Computed values

Calculations on the (20-1) Ba2Mg3Si4 surface (space group C2/m, no. 12) (terminated by Mg over Mg and Si) with r²SCAN yield an electron work function of 2.83 eV.
With r²SCAN, we obtain for the (010) surface of V4WMo3 (space group Pmmm) (ending in V2Mo2 over V2WMo) an electron work function of 4.67 eV.